First-principles data

formula  functional  remark  result
melt-quenched amorphous Zr0.52Hf0.25La0.23O1.885  r²SCAN+rVV10  a learned potential made the glass  mean Born charge (Hf) 4.89 e; mean Born charge (La) 4.28 e; mean Born charge (O) -2.57 e; mean Born charge (Zr) 5.07 e
melt-quenched amorphous In0.33Ga0.26Sn0.22Zn0.19O1.515  r²SCAN+rVV10  a learned potential made the glass  mean Born charge (Ga) 2.97 e; mean Born charge (In) 3.27 e; mean Born charge (O) -2.07 e; mean Born charge (Sn) 3.98 e; mean Born charge (Zn) 2.19 e
amorphous Si39Sb19Se31Te11  r²SCAN+rVV10  a learned potential made the glass  mean Born charge (Sb) 0.82 e; mean Born charge (Se) -1.63 e; mean Born charge (Si) 1.25 e; mean Born charge (Te) -1.25 e
melt-quenched amorphous Ga0.36Sn0.24In0.2Zn0.2O1.52  r²SCAN+rVV10  a learned potential made the glass  mean Born charge (Ga) 2.98 e; mean Born charge (In) 3.27 e; mean Born charge (O) -2.05 e; mean Born charge (Sn) 3.95 e; mean Born charge (Zn) 2.15 e
melt-quenched amorphous ZrLaOxNy (Zr:La = 92:8, O:N = 88:12)  r²SCAN+rVV10  a learned potential made the glass  mean Born charge (La) 4.43 e; mean Born charge (N) -3.29 e; mean Born charge (O) -2.66 e; mean Born charge (Zr) 5.12 e
melt-quenched amorphous Ta0.4Hf0.28Al0.16Zr0.16O2.12  r²SCAN+rVV10  a learned potential made the glass  mean Born charge (Al) 3.16 e; mean Born charge (Hf) 5.03 e; mean Born charge (O) -2.38 e; mean Born charge (Ta) 5.78 e; mean Born charge (Zr) 5.20 e
melt-quenched amorphous Pb0.45Nb0.27Zr0.2Bi0.08O1.645  r²SCAN+rVV10  a learned potential made the glass; the cells have voids  mean Born charge (Bi) 3.88 e; mean Born charge (Nb) 5.49 e; mean Born charge (O) -2.58 e; mean Born charge (Pb) 3.09 e; mean Born charge (Zr) 5.14 e
melt-quenched amorphous Ta0.56Nb0.3Ge0.14O2.43  r²SCAN+rVV10  a learned potential made the glass  mean Born charge (Ge) 4.01 e; mean Born charge (Nb) 6.12 e; mean Born charge (O) -2.46 e; mean Born charge (Ta) 6.27 e
amorphous Si17Te83  r²SCAN+rVV10  a learned potential made the glass  mean Born charge (Si) 2.00 e; mean Born charge (Te) -0.41 e
melt-quenched amorphous Sn0.77Zn0.23O1.77  r²SCAN+rVV10  a learned potential made the glass  mean Born charge (O) -2.07 e; mean Born charge (Sn) 4.08 e; mean Born charge (Zn) 2.25 e
amorphous Ge20Se71S9  r²SCAN+rVV10  a learned potential made the glass  mean Born charge (Ge) 2.35 e; mean Born charge (S) -1.22 e; mean Born charge (Se) -0.51 e
melt-quenched amorphous Sn0.52In0.48O1.76  r²SCAN+rVV10  a learned potential made the glass  mean Born charge (In) 3.35 e; mean Born charge (O) -2.11 e; mean Born charge (Sn) 4.03 e